Tl<sub>3</sub>CdCa<sub>4</sub> [I4/mmm] by the Boltzmann equation for a metal (on r2SCAN's electron-phonon coupling, with PBEsol's spin-orbit correction) -> r2SCAN electron mean free path at 300 K, including any spin-orbit correction 5.5 nm, intrinsic (phonon-limited) resistivity ρ<sub>e</sub>-ph at T = 300 K (r²SCAN plus SOC correction, if any) 35.41 uOhm cm, ρ(300 K) for 8 nm × 8 nm wire (r2SCAN, SOC-corrected where applicable) 39.7 uOhm cm, electron Drude lifetime τ<sub>D</sub> at T = 300 K from r2SCAN, with spin–orbit correction if any 6.5 fs, resistivity anisotropy ρ<sub>max</sub>/ρ<sub>min</sub> 1.33, lowest principal resistivity ρ<sub>min</sub> at 300 K (phonon scattering only) 29.49 uOhm cm
HgPd<sub>3</sub>Hf<sub>2</sub> [P4mm] by the Boltzmann equation for a metal (on r2SCAN's electron-phonon coupling, with PBEsol's spin-orbit correction) -> r2SCAN electron mean free path at 300 K, including any spin-orbit correction 11.0 nm, resistivity due to electron-phonon scattering at 300 K 21.15 uOhm cm, ρ(300 K) for 8 nm × 8 nm wire (r2SCAN, SOC-corrected where applicable) 28.1 uOhm cm, electron Drude lifetime τ<sub>D</sub> at T = 300 K from r2SCAN, with spin–orbit correction if any 18.8 fs, resistivity along the most resistive direction divided by that along the least resistive (r²SCAN, any spin-orbit correction included) 2.69, phonon-limited resistivity at 300 K along the most conductive direction (r2SCAN, with any spin-orbit correction) 16.72 uOhm cm
WNi9Ga2 [P4/mmm] by the Boltzmann equation for a metal (on r2SCAN's electron-phonon coupling, with PBEsol's spin-orbit correction) -> r2SCAN electron mean free path at 300 K, including any spin-orbit correction 17.8 nm, resistivity due to electron-phonon scattering at 300 K 22.11 uOhm cm, ρ(300 K) for 8 nm × 8 nm wire (r2SCAN, SOC-corrected where applicable) 44.6 uOhm cm, electron Drude lifetime τ<sub>D</sub> at T = 300 K from r2SCAN, with spin–orbit correction if any 45.6 fs, resistivity along the most resistive direction divided by that along the least resistive (r²SCAN, any spin-orbit correction included) 2.24, phonon-limited resistivity at 300 K along the most conductive direction (r2SCAN, with any spin-orbit correction) 18.03 uOhm cm
LaSr<sub>2</sub>Si<sub>4</sub> [Immm] by phonons alone in r2SCAN, at 300 K -> r2SCAN electron mean free path at 300 K, including any spin-orbit correction 3.9 nm, resistivity due to electron-phonon scattering at 300 K 67.63 uOhm cm
Sc<sub>5</sub>Li<sub>3</sub>S<sub>8</sub> [R-3m] by phonons alone in r2SCAN, at 300 K -> r2SCAN electron mean free path at 300 K, including any spin-orbit correction 8.6 nm, resistivity due to electron-phonon scattering at 300 K 28.87 uOhm cm
AlLuSi [Cmcm] by the Boltzmann equation for a metal (on r2SCAN's electron-phonon coupling, with PBEsol's spin-orbit correction) -> r2SCAN electron mean free path at 300 K, including any spin-orbit correction 14.1 nm, intrinsic (phonon-limited) resistivity ρ<sub>e</sub>-ph at T = 300 K (r²SCAN plus SOC correction, if any) 14.83 uOhm cm, ρ(300 K) for 8 nm × 8 nm wire (r2SCAN, SOC-corrected where applicable) 23.8 uOhm cm, Drude transport lifetime τ<sub>tr</sub> at T = 300 K 16.4 fs, resistivity along the most resistive direction divided by that along the least resistive (r²SCAN, any spin-orbit correction included) 2.47, phonon-limited resistivity at 300 K along the most conductive direction (r2SCAN, with any spin-orbit correction) 10.77 uOhm cm
PdNiSi<sub>2</sub> [P2<sub>1</sub>/m] by phonons alone in r2SCAN, at 300 K -> r2SCAN electron mean free path at 300 K, including any spin-orbit correction 9.0 nm, intrinsic (phonon-limited) resistivity ρ<sub>e</sub>-ph at T = 300 K (r²SCAN plus SOC correction, if any) 15.64 uOhm cm
Ti<sub>3</sub>Se [Cmcm] by phonons alone in r2SCAN, at 300 K -> r2SCAN electron mean free path at 300 K, including any spin-orbit correction 3.0 nm, resistivity due to electron-phonon scattering at 300 K 87.11 uOhm cm
Ir<sub>2</sub>Mg<sub>3</sub>P<sub>2</sub> [Cmcm] by the Boltzmann equation for a metal (on r2SCAN's electron-phonon coupling, with PBEsol's spin-orbit correction) -> r2SCAN electron mean free path at 300 K, including any spin-orbit correction 5.1 nm, resistivity due to electron-phonon scattering at 300 K 103.47 uOhm cm, ρ(300 K) for 8 nm × 8 nm wire (r2SCAN, SOC-corrected where applicable) 76.6 uOhm cm, electron Drude lifetime τ<sub>D</sub> at T = 300 K from r2SCAN, with spin–orbit correction if any 12.6 fs, resistivity along the most resistive direction divided by that along the least resistive (r²SCAN, any spin-orbit correction included) 3.88, phonon-limited resistivity at 300 K along the most conductive direction (r2SCAN, with any spin-orbit correction) 56.93 uOhm cm
ZrScGe<sub>4</sub> [Amm2] by phonons alone in r2SCAN, at 300 K -> r2SCAN electron mean free path at 300 K, including any spin-orbit correction 10.0 nm, intrinsic (phonon-limited) resistivity ρ<sub>e</sub>-ph at T = 300 K (r²SCAN plus SOC correction, if any) 20.58 uOhm cm
TiHfN<sub>2</sub> [P4/mmm] by the Boltzmann equation for a metal (on r2SCAN's electron-phonon coupling, with PBEsol's spin-orbit correction) -> r2SCAN electron mean free path at 300 K, including any spin-orbit correction 3.0 nm, resistivity due to electron-phonon scattering at 300 K 23.46 uOhm cm, ρ(300 K) for 8 nm × 8 nm wire (r2SCAN, SOC-corrected where applicable) 25.1 uOhm cm, electron Drude lifetime τ<sub>D</sub> at T = 300 K from r2SCAN, with spin–orbit correction if any 3.4 fs, resistivity along the most resistive direction divided by that along the least resistive (r²SCAN, any spin-orbit correction included) 1.24, phonon-limited resistivity at 300 K along the most conductive direction (r2SCAN, with any spin-orbit correction) 20.45 uOhm cm
PtAg [P-6m2] by the Boltzmann equation for a metal (on r2SCAN's electron-phonon coupling, with PBEsol's spin-orbit correction) -> r2SCAN electron mean free path at 300 K, including any spin-orbit correction 18.4 nm, resistivity due to electron-phonon scattering at 300 K 5.93 uOhm cm, ρ(300 K) for 8 nm × 8 nm wire (r2SCAN, SOC-corrected where applicable) 11.0 uOhm cm, electron Drude lifetime τ<sub>D</sub> at T = 300 K from r2SCAN, with spin–orbit correction if any 19.5 fs, resistivity along the most resistive direction divided by that along the least resistive (r²SCAN, any spin-orbit correction included) 1.31, phonon-limited resistivity at 300 K along the most conductive direction (r2SCAN, with any spin-orbit correction) 5.46 uOhm cm
GaNb<sub>4</sub>C<sub>3</sub> [P6<sub>3</sub>/mmc] by phonons alone in r2SCAN, at 300 K -> r2SCAN electron mean free path at 300 K, including any spin-orbit correction 5.7 nm, resistivity due to electron-phonon scattering at 300 K 35.50 uOhm cm
full-Heusler InNi<sub>2</sub>Sc by phonons alone in r2SCAN, at 300 K -> r2SCAN electron mean free path at 300 K, including any spin-orbit correction 7.0 nm, resistivity due to electron-phonon scattering at 300 K 14.40 uOhm cm
Ni<sub>2</sub>Ta<sub>4</sub>N [Fd-3m] by the Boltzmann equation for a metal (on r2SCAN's electron-phonon coupling, with PBEsol's spin-orbit correction) -> r2SCAN electron mean free path at 300 K, including any spin-orbit correction 2.3 nm, intrinsic (phonon-limited) resistivity ρ<sub>e</sub>-ph at T = 300 K (r²SCAN plus SOC correction, if any) 126.84 uOhm cm, ρ(300 K) for 8 nm × 8 nm wire (r2SCAN, SOC-corrected where applicable) 151.0 uOhm cm, Drude transport lifetime τ<sub>tr</sub> at T = 300 K 9.3 fs, resistivity along the most resistive direction divided by that along the least resistive (r²SCAN, any spin-orbit correction included) 1.00, phonon-limited resistivity at 300 K along the most conductive direction (r2SCAN, with any spin-orbit correction) 126.84 uOhm cm
ZrTa2N [P4/nmm] by the Boltzmann equation for a metal (on r2SCAN's electron-phonon coupling, with PBEsol's spin-orbit correction) -> r2SCAN electron mean free path at 300 K, including any spin-orbit correction 3.6 nm, intrinsic (phonon-limited) resistivity ρ<sub>e</sub>-ph at T = 300 K (r²SCAN plus SOC correction, if any) 38.31 uOhm cm, ρ(300 K) for 8 nm × 8 nm wire (r2SCAN, SOC-corrected where applicable) 47.7 uOhm cm, electron Drude lifetime τ<sub>D</sub> at T = 300 K from r2SCAN, with spin–orbit correction if any 7.2 fs, resistivity along the most resistive direction divided by that along the least resistive (r²SCAN, any spin-orbit correction included) 1.53, phonon-limited resistivity at 300 K along the most conductive direction (r2SCAN, with any spin-orbit correction) 33.88 uOhm cm
Si<sub>5</sub>Te<sub>6</sub> [R-3m] by the Boltzmann equation for a metal (on r2SCAN's electron-phonon coupling, with PBEsol's spin-orbit correction) -> r2SCAN electron mean free path at 300 K, including any spin-orbit correction 6.9 nm, intrinsic (phonon-limited) resistivity ρ<sub>e</sub>-ph at T = 300 K (r²SCAN plus SOC correction, if any) 58.15 uOhm cm, ρ(300 K) for 8 nm × 8 nm wire (r2SCAN, SOC-corrected where applicable) 68.8 uOhm cm, electron Drude lifetime τ<sub>D</sub> at T = 300 K from r2SCAN, with spin–orbit correction if any 10.8 fs, resistivity anisotropy ρ<sub>max</sub>/ρ<sub>min</sub> 4.41, lowest principal resistivity ρ<sub>min</sub> at 300 K (phonon scattering only) 43.16 uOhm cm
Ta<sub>3</sub>B<sub>2</sub> [P4/mbm] by the Boltzmann equation for a metal (on r2SCAN's electron-phonon coupling, with PBEsol's spin-orbit correction) -> r2SCAN electron mean free path at 300 K, including any spin-orbit correction 16.9 nm, resistivity due to electron-phonon scattering at 300 K 9.81 uOhm cm, ρ(300 K) for 8 nm × 8 nm wire (r2SCAN, SOC-corrected where applicable) 20.5 uOhm cm, electron Drude lifetime τ<sub>D</sub> at T = 300 K from r2SCAN, with spin–orbit correction if any 23.8 fs, resistivity along the most resistive direction divided by that along the least resistive (r²SCAN, any spin-orbit correction included) 1.77, phonon-limited resistivity at 300 K along the most conductive direction (r2SCAN, with any spin-orbit correction) 6.98 uOhm cm
Sc3Ni4Ge4 [Immm] by phonons alone in r2SCAN, at 300 K -> r2SCAN electron mean free path at 300 K, including any spin-orbit correction 5.9 nm, intrinsic (phonon-limited) resistivity ρ<sub>e</sub>-ph at T = 300 K (r²SCAN plus SOC correction, if any) 44.63 uOhm cm
Hf3CdN [Cmcm] by the Boltzmann equation for a metal (on r2SCAN's electron-phonon coupling, with PBEsol's spin-orbit correction) -> r2SCAN electron mean free path at 300 K, including any spin-orbit correction 3.9 nm, intrinsic (phonon-limited) resistivity ρ<sub>e</sub>-ph at T = 300 K (r²SCAN plus SOC correction, if any) 45.06 uOhm cm, ρ(300 K) for 8 nm × 8 nm wire (r2SCAN, SOC-corrected where applicable) 30.4 uOhm cm, electron Drude lifetime τ<sub>D</sub> at T = 300 K from r2SCAN, with spin–orbit correction if any 9.0 fs, resistivity anisotropy ρ<sub>max</sub>/ρ<sub>min</sub> 5.78, lowest principal resistivity ρ<sub>min</sub> at 300 K (phonon scattering only) 24.20 uOhm cm
Mo<sub>5</sub>Ta<sub>3</sub> [Immm] by the Boltzmann equation for a metal (on r2SCAN's electron-phonon coupling, with PBEsol's spin-orbit correction) -> r2SCAN electron mean free path at 300 K, including any spin-orbit correction 19.4 nm, intrinsic (phonon-limited) resistivity ρ<sub>e</sub>-ph at T = 300 K (r²SCAN plus SOC correction, if any) 5.16 uOhm cm, ρ(300 K) for 8 nm × 8 nm wire (r2SCAN, SOC-corrected where applicable) 13.4 uOhm cm, electron Drude lifetime τ<sub>D</sub> at T = 300 K from r2SCAN, with spin–orbit correction if any 22.0 fs, resistivity anisotropy ρ<sub>max</sub>/ρ<sub>min</sub> 1.91, lowest principal resistivity ρ<sub>min</sub> at 300 K (phonon scattering only) 4.33 uOhm cm
Sc5Se6 [C2/m] by phonons alone in r2SCAN, at 300 K -> r2SCAN electron mean free path at 300 K, including any spin-orbit correction 5.1 nm, intrinsic (phonon-limited) resistivity ρ<sub>e</sub>-ph at T = 300 K (r²SCAN plus SOC correction, if any) 35.41 uOhm cm
Pt<sub>3</sub>Se<sub>4</sub> [R-3m] by the Boltzmann equation for a metal (on r2SCAN's electron-phonon coupling, with PBEsol's spin-orbit correction) -> r2SCAN electron mean free path at 300 K, including any spin-orbit correction 7.1 nm, intrinsic (phonon-limited) resistivity ρ<sub>e</sub>-ph at T = 300 K (r²SCAN plus SOC correction, if any) 34.88 uOhm cm, ρ(300 K) for 8 nm × 8 nm wire (r2SCAN, SOC-corrected where applicable) 41.5 uOhm cm, Drude transport lifetime τ<sub>tr</sub> at T = 300 K 13.2 fs, resistivity along the most resistive direction divided by that along the least resistive (r²SCAN, any spin-orbit correction included) 5.34, phonon-limited resistivity at 300 K along the most conductive direction (r2SCAN, with any spin-orbit correction) 25.43 uOhm cm
Bi<sub>4</sub>Sc<sub>5</sub>Se [I4/mmm] by the Boltzmann equation for a metal (on r2SCAN's electron-phonon coupling, with PBEsol's spin-orbit correction) -> r2SCAN electron mean free path at 300 K, including any spin-orbit correction 6.1 nm, intrinsic (phonon-limited) resistivity ρ<sub>e</sub>-ph at T = 300 K (r²SCAN plus SOC correction, if any) 77.07 uOhm cm, ρ(300 K) for 8 nm × 8 nm wire (r2SCAN, SOC-corrected where applicable) 103.7 uOhm cm, electron Drude lifetime τ<sub>D</sub> at T = 300 K from r2SCAN, with spin–orbit correction if any 10.5 fs, resistivity along the most resistive direction divided by that along the least resistive (r²SCAN, any spin-orbit correction included) 1.72, phonon-limited resistivity at 300 K along the most conductive direction (r2SCAN, with any spin-orbit correction) 66.29 uOhm cm
Sn<sub>3</sub>InSc<sub>2</sub> [I4<sub>1</sub>/amd] by the Boltzmann equation for a metal (on r2SCAN's electron-phonon coupling, with PBEsol's spin-orbit correction) -> r2SCAN electron mean free path at 300 K, including any spin-orbit correction 8.5 nm, resistivity due to electron-phonon scattering at 300 K 22.94 uOhm cm, ρ(300 K) for 8 nm × 8 nm wire (r2SCAN, SOC-corrected where applicable) 32.0 uOhm cm, electron Drude lifetime τ<sub>D</sub> at T = 300 K from r2SCAN, with spin–orbit correction if any 11.6 fs, resistivity along the most resistive direction divided by that along the least resistive (r²SCAN, any spin-orbit correction included) 3.32, phonon-limited resistivity at 300 K along the most conductive direction (r2SCAN, with any spin-orbit correction) 17.60 uOhm cm
HgSb<sub>2</sub> [P-3m1] by the Boltzmann equation for a metal (on r2SCAN's electron-phonon coupling, with PBEsol's spin-orbit correction) -> r2SCAN electron mean free path at 300 K, including any spin-orbit correction 5.9 nm, intrinsic (phonon-limited) resistivity ρ<sub>e</sub>-ph at T = 300 K (r²SCAN plus SOC correction, if any) 38.69 uOhm cm, ρ(300 K) for 8 nm × 8 nm wire (r2SCAN, SOC-corrected where applicable) 55.2 uOhm cm, electron Drude lifetime τ<sub>D</sub> at T = 300 K from r2SCAN, with spin–orbit correction if any 5.5 fs, resistivity anisotropy ρ<sub>max</sub>/ρ<sub>min</sub> 1.34, lowest principal resistivity ρ<sub>min</sub> at 300 K (phonon scattering only) 32.09 uOhm cm
Ti<sub>3</sub>Y<sub>5</sub>N<sub>8</sub> [R-3m] by phonons alone in r2SCAN, at 300 K -> r2SCAN electron mean free path at 300 K, including any spin-orbit correction 3.5 nm, resistivity due to electron-phonon scattering at 300 K 41.72 uOhm cm
Sc4GeTe3 [Cmmm] by the Boltzmann equation for a metal (on r2SCAN's electron-phonon coupling, with PBEsol's spin-orbit correction) -> r2SCAN electron mean free path at 300 K, including any spin-orbit correction 6.4 nm, intrinsic (phonon-limited) resistivity ρ<sub>e</sub>-ph at T = 300 K (r²SCAN plus SOC correction, if any) 35.14 uOhm cm, ρ(300 K) for 8 nm × 8 nm wire (r2SCAN, SOC-corrected where applicable) 52.7 uOhm cm, electron Drude lifetime τ<sub>D</sub> at T = 300 K from r2SCAN, with spin–orbit correction if any 13.6 fs, resistivity along the most resistive direction divided by that along the least resistive (r²SCAN, any spin-orbit correction included) 1.24, phonon-limited resistivity at 300 K along the most conductive direction (r2SCAN, with any spin-orbit correction) 31.11 uOhm cm
Sr3ZnAl4 [Pmmn] by phonons alone in r2SCAN, at 300 K -> r2SCAN electron mean free path at 300 K, including any spin-orbit correction 13.8 nm, resistivity due to electron-phonon scattering at 300 K 37.85 uOhm cm
ZnLa<sub>3</sub>O [Imma] by phonons alone in r2SCAN, at 300 K -> r2SCAN electron mean free path at 300 K, including any spin-orbit correction 2.7 nm, intrinsic (phonon-limited) resistivity ρ<sub>e</sub>-ph at T = 300 K (r²SCAN plus SOC correction, if any) 92.37 uOhm cm
LiPt7 [Fm-3m] by the Boltzmann equation for a metal (on r2SCAN's electron-phonon coupling, with PBEsol's spin-orbit correction) -> r2SCAN electron mean free path at 300 K, including any spin-orbit correction 5.0 nm, intrinsic (phonon-limited) resistivity ρ<sub>e</sub>-ph at T = 300 K (r²SCAN plus SOC correction, if any) 15.67 uOhm cm, ρ(300 K) for 8 nm × 8 nm wire (r2SCAN, SOC-corrected where applicable) 24.4 uOhm cm, Drude transport lifetime τ<sub>tr</sub> at T = 300 K 9.2 fs, resistivity along the most resistive direction divided by that along the least resistive (r²SCAN, any spin-orbit correction included) 1.00, phonon-limited resistivity at 300 K along the most conductive direction (r2SCAN, with any spin-orbit correction) 15.67 uOhm cm
rock-salt TmP by phonons alone in r2SCAN, at 300 K -> r2SCAN electron mean free path at 300 K, including any spin-orbit correction 29.5 nm, resistivity due to electron-phonon scattering at 300 K 28.12 uOhm cm